Computed values

compound; space group; case; method; remark; result
monoclinic hafnium(IV) oxide; P2₁/c, #14; complex of silicon replacing hafnium and titanium replacing hafnium (Si_Hf–Ti_Hf), charge -1, C1 symmetry, local vibrational mode: the 3rd highest of 3, mainly a stretch of O-Si; RPBE at r2SCAN's lattice; "its lab check passed, but had no case like this; may lie within the host's longitudinal optical band"; vibrational frequency in the harmonic approximation 814 cm⁻¹
OH-terminated α-Al₂O₃(0001) with a bridging-OH coverage of 15.3 per nm²; -; "reaction O-H* + O-SiCl3* → (O)2SiCl2* + HCl (later ligand exchange; following O-H* + SiCl4 → O-SiCl3* + HCl; the grafted Si is bonded to one O of the surface), surface supercell of 1.37 nm²"; HSE06-D3(BJ)//r2SCAN+rVV10; not checked against measurements; reaction energy to the separated products at the best site found 0.50 eV
amorphous In-Ga-Zn oxide (In:Ga:Zn = 1:3:6); -; "O atom (bonded to 2 Ga and 1 Zn; 3.03 Å from the defect) at an O vacancy holding one H (charge +1; as H on metal; the missing O was bonded to 4 Zn; nearest metals Zn at 2.0 Å, Zn at 2.0 Å, Zn at 2.9 Å, Zn at 2.9 Å and Zn at 3.3 Å)"; r²SCAN; "such values missed their lab check; a learned potential made the glass"; "NQCC C_Q for ¹⁷O 5.78 MHz; ηQ 0.25"
amorphous In-Ga-Zn-O (In:Ga:Zn = 1:2:1); -; "O atom (bonded to 2 In, 1 Ga and 1 Zn; 2.66 Å from the defect) at an O vacancy (charge +2; the missing O was bonded to 1 In and 2 Zn; nearest metals Zn at 2.0 Å, In at 2.0 Å, Zn at 2.1 Å, Ga at 3.5 Å and In at 3.7 Å)"; HSE06 on r2SCAN geometries; "such values missed their lab check; a learned potential made the glass; includes a lasting rearrangement of the glass"; NQCC C_Q for ¹⁷O 2.36 MHz
α-quartz SiO2; P3221; B on Si's site next to interstitial Li, charge -1, spin 1/2, about C1 symmetry, nucleus: Li with 3 O at 1.86 to 2.09 Å, 1 B at 2.42 Å and 1 Si at 2.60 Å, part of the defect, 2.6 Å from the atom with the most spin; DD-PBE0 on HSE06 geometries; this charge is never the stable one; "⁷Li Fermi contact coupling A_iso 46.4 MHz; lithium-7 axial hyperfine parameter (A∥ − a_iso)/2 4.23 MHz; ⁷Li quadrupolar coupling constant CQ 0.15 MHz; spin-up minus spin-down electron count in the atom's Voronoi cell 0.191 electrons"
the gas-phase dissociative ionization e⁻ + Co(CO)(NO)(PMe3) → Co(NO)(PMe3) + CO⁺ + 2 e⁻; -; -; ωB97M-V//ωB97X-D3(BJ); "not checked against measurements; spin-contaminated"; thermodynamic threshold energy at 0 K 15.54 eV
monoclinic zirconium(IV) oxide; -; complex of fluorine replacing oxygen and hafnium replacing zirconium (F_O–Hf_Zr), charge 0, spin 1/2, on the O site with 3 Zr at a mean 2.09 Å, about C1 symmetry, nucleus: Zr with 7 O at 2.09 to 2.28 Å, 3.37 Å from the atom with the most spin; r2SCAN on HSE06 geometries; -; spin-up minus spin-down electron count in the atom's Voronoi cell 0.117 electrons
cubic SiC (carborundum); F-43m, #216; substitutional Ga on the Si site at the Si-core 90° Shockley partial, Burgers vector 1/6⟨112⟩, line along ⟨110⟩, glide plane (111), core structure: glide set, with the double-period reconstruction, one defect per 12.3 Å of line; r²SCAN; this method missed its lab check in Si; "Eb to the dislocation (Eb > 0 attractive), EF at midgap, q_core = +1, q_bulk = -1 0.90 eV; segregation energy to the dislocation for charge state 0, sign chosen so that positive means attraction 1.44 eV; segregation energy to the dislocation for charge state -1, sign chosen so that positive means attraction 0.59 eV"